DFT results

At the r²SCAN+rVV10 level, the reaction Ga-O-H* + ZrCl4 → Ga-O-ZrCl3* + HCl (next cycle's ligand exchange; following O-H* + GaMe3 → O-GaMe2* + CH4 and then O-GaMe2* + H2O → O-GaMe(OH)* + CH4 and then O-GaMe(OH)* + H2O → O-Ga(OH)2* + CH4; the grafted Ga is bonded to one O and one OH of the surface) on α-cristobalite SiO₂(101) surface with 4.9 single silanol groups/nm² (1.63 nm² supercell) (remark: this method missed its lab check on barriers; the starting surface has a lower form) shows an activation barrier (from the adsorbed state) of 1.02 eV, a transition-state energy (relative to the separated reactants) of -0.74 eV, a reverse barrier (from the adsorbed products) of 0.02 eV and an overall barrier (largest rise from any state to a later one, desorption included) of 1.33 eV.